Computed values

AcPd2Al3 [P6/mmm]
functional: r2SCAN
plasma energy: 5.42 eV
Fermi velocity vF (rms): 7.11 ×10⁵ m/s
product of electrical resistivity ρ and carrier mean free path λ: 12.8 ×10⁻¹⁶ Ω m²
minimum plasma energy ħω_p: 5.06 eV
largest intraband plasma frequency: 5.58 eV
resistivity–mean free path product along the best axis: 11.7 ×10⁻¹⁶ Ω m²

monoclinic As2 Ba1 Ge1 O8 [C2/m, #12]
functional: r2SCAN
pressure coefficient of the band gap dE_g/dP: 57.4 meV/GPa
computed hydrostatic deformation potential of the gap (dE_g/dlnV): -3.43 eV
computed direct band gap deformation potential ∂Eg,dir/∂ln V: -2.36 eV
bulk modulus B: 59.8 GPa